Computed values

Formula & Symmetry & Case & Functional & Result \\
\hline
PbSnCl$_{6}$ & R-3, no. 148 & Mössbauer hyperfine parameters of 119Sn & r2SCAN+rVV10 & isomer shift against CaSnO3 or SnO2 (Sn) 0.69 mm/s; quadrupole splitting (Sn) -0.01 mm/s; field gradient Vzz (Sn) 0.087 ×10²¹ V/m²; field gradient's asymmetry (Sn) 0.00 \\
Ni$_{6}$SnSi & P4/mmm, no. 123 & Mössbauer hyperfine parameters of 119Sn & r2SCAN & isomer shift against CaSnO3 or SnO2 (Sn) 1.45 mm/s; quadrupole splitting (Sn) -0.29 mm/s; field gradient Vzz (Sn) 3.54 ×10²¹ V/m²; field gradient's asymmetry (Sn) 0.00 \\
AuSnIrS$_{3}$ & Cmcm, no. 63 & Mössbauer hyperfine parameters of 119Sn & r2SCAN & isomer shift against CaSnO3 or SnO2 (Sn) 2.00 mm/s; quadrupole splitting (Sn) 1.27 mm/s; field gradient Vzz (Sn) -15.0 ×10²¹ V/m²; field gradient's asymmetry (Sn) 0.39 \\
C$_{5}$H$_{22}$B$_{11}$NSn & P-1, no. 2 & Mössbauer hyperfine parameters of 119Sn & r2SCAN+rVV10 & isomer shift against CaSnO3 or SnO2 (Sn) 1.35 mm/s; quadrupole splitting (Sn) 1.44 mm/s; field gradient Vzz (Sn) -17.3 ×10²¹ V/m²; field gradient's asymmetry (Sn) 0.05 \\
Heusler Ni$_{2}$ZrSn & - & Mössbauer hyperfine parameters of 119Sn & r2SCAN & isomer shift against CaSnO3 or SnO2 (Sn) 1.25 mm/s; quadrupole splitting (Sn) 0.00 mm/s \\
FrSnS$_{3}$ & P-1, no. 2 & Mössbauer hyperfine parameters of 119Sn & r2SCAN+rVV10 & isomer shift against CaSnO3 or SnO2 (Sn) 1.22 mm/s; quadrupole splitting (Sn) 0.54 mm/s; field gradient Vzz (Sn) -6.44 ×10²¹ V/m²; field gradient's asymmetry (Sn) 0.16 \\
BaCaHfSnO$_{6}$ & F-43m, no. 216 & Mössbauer hyperfine parameters of 119Sn & r2SCAN & isomer shift against CaSnO3 or SnO2 (Sn) -0.02 mm/s; quadrupole splitting (Sn) 0.00 mm/s \\
BaAuSn$_{2}$ & C2/c, no. 15 & Mössbauer hyperfine parameters of 119Sn & r2SCAN & isomer shift against CaSnO3 or SnO2 (Sn) 2.14 mm/s; quadrupole splitting (Sn) 1.12 mm/s; field gradient Vzz (Sn) -12.7 ×10²¹ V/m²; field gradient's asymmetry (Sn) 0.63 \\
Rh$_{2}$SnBi & P2$_{1}$/c, no. 14 & Mössbauer hyperfine parameters of 119Sn & r2SCAN & isomer shift against CaSnO3 or SnO2 (Sn) 1.73 mm/s; quadrupole splitting (Sn) 0.76 mm/s; field gradient Vzz (Sn) 8.00 ×10²¹ V/m²; field gradient's asymmetry (Sn) 0.99 \\
KNaSnF6 & Pna21 & 119Sn Mössbauer spectrum & r2SCAN & isomer shift against CaSnO3 or SnO2 (Sn) -0.28 mm/s; quadrupole splitting (Sn) 0.13 mm/s; field gradient Vzz (Sn) -1.61 ×10²¹ V/m²; field gradient's asymmetry (Sn) 0.19 \\
SnSi$_{2}$S$_{6}$ & C2/c, no. 15 & Mössbauer hyperfine parameters of 119Sn & r2SCAN & isomer shift against CaSnO3 or SnO2 (Sn) 1.43 mm/s; quadrupole splitting (Sn) 0.37 mm/s; field gradient Vzz (Sn) -4.38 ×10²¹ V/m²; field gradient's asymmetry (Sn) 0.23 \\
BaSn3I8 & R-3m & 119Sn Mössbauer spectrum & r2SCAN+rVV10 & isomer shift against CaSnO3 or SnO2 (Sn) 4.06 mm/s; quadrupole splitting (Sn) -0.16 mm/s; field gradient Vzz (Sn) 1.88 ×10²¹ V/m²; field gradient's asymmetry (Sn) 0.38 \\
BaNi$_{5}$Sn$_{2}$ & Immm, no. 71 & Mössbauer hyperfine parameters of 119Sn & r2SCAN & isomer shift against CaSnO3 or SnO2 (Sn) 1.78 mm/s; quadrupole splitting (Sn) 1.19 mm/s; field gradient Vzz (Sn) -14.0 ×10²¹ V/m²; field gradient's asymmetry (Sn) 0.41 \\
Fe$_{2}$Pd$_{9}$Sn & P4/mmm, no. 123 & Mössbauer hyperfine parameters of 119Sn & r2SCAN & isomer shift against CaSnO3 or SnO2 (Sn) 1.64 mm/s; quadrupole splitting (Sn) -0.01 mm/s; field gradient Vzz (Sn) 0.089 ×10²¹ V/m²; field gradient's asymmetry (Sn) 0.00 \\
Sr$_{3}$Fe$_{2}$SnO$_{9}$ & P-3m1, no. 164 & Mössbauer hyperfine parameters of 119Sn & r2SCAN & isomer shift against CaSnO3 or SnO2 (Sn) 0.08 mm/s; quadrupole splitting (Sn) 0.07 mm/s; field gradient Vzz (Sn) -0.89 ×10²¹ V/m²; field gradient's asymmetry (Sn) 0.00 \\
Mg$_{2}$Ru$_{5}$SnSi$_{2}$ & P4/mbm, no. 127 & Mössbauer hyperfine parameters of 119Sn & r2SCAN & isomer shift against CaSnO3 or SnO2 (Sn) 1.43 mm/s; quadrupole splitting (Sn) -0.80 mm/s; field gradient Vzz (Sn) 9.66 ×10²¹ V/m²; field gradient's asymmetry (Sn) 0.00 \\
BaHgSnS$_{4}$ & Ama2, no. 40 & Mössbauer hyperfine parameters of 119Sn & r2SCAN+rVV10 & isomer shift against CaSnO3 or SnO2 (Sn) 1.34 mm/s; quadrupole splitting (Sn) 0.66 mm/s; field gradient Vzz (Sn) -7.70 ×10²¹ V/m²; field gradient's asymmetry (Sn) 0.41 \\
Mg$_{3}$RuPd$_{2}$Sn$_{3}$ & P-62m, no. 189 & Mössbauer hyperfine parameters of 119Sn & r2SCAN & isomer shift against CaSnO3 or SnO2 (Sn) 1.79 mm/s; quadrupole splitting (Sn) 1.04 mm/s; field gradient Vzz (Sn) -11.6 ×10²¹ V/m²; field gradient's asymmetry (Sn) 0.71 \\
Ba2Pd4In3Sn & P-4m2 & 119Sn Mössbauer spectrum & r2SCAN & isomer shift against CaSnO3 or SnO2 (Sn) 1.95 mm/s; quadrupole splitting (Sn) 0.55 mm/s; field gradient Vzz (Sn) -6.66 ×10²¹ V/m²; field gradient's asymmetry (Sn) 0.00 \\
NiCuSn4 & P4/mmm & 119Sn Mössbauer spectrum & r2SCAN & isomer shift against CaSnO3 or SnO2 (Sn) 2.21 mm/s; quadrupole splitting (Sn) 0.35 mm/s; field gradient Vzz (Sn) 3.64 ×10²¹ V/m²; field gradient's asymmetry (Sn) 0.98 \\
Ba$_{2}$Ag$_{4}$In$_{3}$Sn & P-4m2, no. 115 & Mössbauer hyperfine parameters of 119Sn & r2SCAN & isomer shift against CaSnO3 or SnO2 (Sn) 2.14 mm/s; quadrupole splitting (Sn) 1.17 mm/s; field gradient Vzz (Sn) -14.1 ×10²¹ V/m²; field gradient's asymmetry (Sn) 0.00 \\
Y$_{3}$Rh$_{9}$Sn$_{3}$Si$_{2}$ & P-62m, no. 189 & Mössbauer hyperfine parameters of 119Sn & r2SCAN & isomer shift against CaSnO3 or SnO2 (Sn) 1.43 mm/s; quadrupole splitting (Sn) -0.37 mm/s; field gradient Vzz (Sn) 4.29 ×10²¹ V/m²; field gradient's asymmetry (Sn) 0.44 \\
TaFe$_{4}$Sn & F-43m, no. 216 & Mössbauer hyperfine parameters of 119Sn & r2SCAN & isomer shift against CaSnO3 or SnO2 (Sn) 1.19 mm/s; quadrupole splitting (Sn) 0.00 mm/s \\
La$_{5}$Ga$_{2}$Sn$_{2}$ & Cmce, no. 64 & Mössbauer hyperfine parameters of 119Sn & r2SCAN & isomer shift against CaSnO3 or SnO2 (Sn) 1.98 mm/s; quadrupole splitting (Sn) -0.96 mm/s; field gradient Vzz (Sn) 11.6 ×10²¹ V/m²; field gradient's asymmetry (Sn) 0.08 \\
SrSn(AsO4)2 & C2/m & 119Sn Mössbauer spectrum & r2SCAN & isomer shift against CaSnO3 or SnO2 (Sn) -0.05 mm/s; quadrupole splitting (Sn) 0.51 mm/s; field gradient Vzz (Sn) -6.08 ×10²¹ V/m²; field gradient's asymmetry (Sn) 0.19 \\
TiSnTe$_{3}$ & Pnma, no. 62 & Mössbauer hyperfine parameters of 119Sn & r2SCAN+rVV10 & isomer shift against CaSnO3 or SnO2 (Sn) 3.22 mm/s; quadrupole splitting (Sn) 0.59 mm/s; field gradient Vzz (Sn) -6.66 ×10²¹ V/m²; field gradient's asymmetry (Sn) 0.69 \\
CaRh$_{3}$Sn$_{2}$ & P6/mmm, no. 191 & Mössbauer hyperfine parameters of 119Sn & r2SCAN & isomer shift against CaSnO3 or SnO2 (Sn) 1.63 mm/s; quadrupole splitting (Sn) 1.36 mm/s; field gradient Vzz (Sn) -16.4 ×10²¹ V/m²; field gradient's asymmetry (Sn) 0.00 \\
LiLaPdSn & F-43m, no. 216 & Mössbauer hyperfine parameters of 119Sn & r2SCAN & isomer shift against CaSnO3 or SnO2 (Sn) 1.70 mm/s; quadrupole splitting (Sn) 0.00 mm/s \\
Sc$_{2}$SnGe & P2$_{1}$/m, no. 11 & Mössbauer hyperfine parameters of 119Sn & r2SCAN & isomer shift against CaSnO3 or SnO2 (Sn) 1.89 mm/s; quadrupole splitting (Sn) 1.30 mm/s; field gradient Vzz (Sn) -15.5 ×10²¹ V/m²; field gradient's asymmetry (Sn) 0.29 \\
Sc$_{4}$SnGeC$_{2}$ & P-6m2, no. 187 & Mössbauer hyperfine parameters of 119Sn & r2SCAN & isomer shift against CaSnO3 or SnO2 (Sn) 2.24 mm/s; quadrupole splitting (Sn) 3.15 mm/s; field gradient Vzz (Sn) -37.9 ×10²¹ V/m²; field gradient's asymmetry (Sn) 0.00 \\
CsBiSn$_{2}$Br$_{8}$ & P-1, no. 2 & Mössbauer hyperfine parameters of 119Sn & r2SCAN+rVV10 & isomer shift against CaSnO3 or SnO2 (Sn) 3.81 mm/s; quadrupole splitting (Sn) 1.04 mm/s; field gradient Vzz (Sn) -12.2 ×10²¹ V/m²; field gradient's asymmetry (Sn) 0.36 \\
Sr3ScSn2O9 & P-3m1 & 119Sn Mössbauer spectrum & r2SCAN & isomer shift against CaSnO3 or SnO2 (Sn) -0.01 mm/s; quadrupole splitting (Sn) -0.04 mm/s; field gradient Vzz (Sn) 0.48 ×10²¹ V/m²; field gradient's asymmetry (Sn) 0.00 \\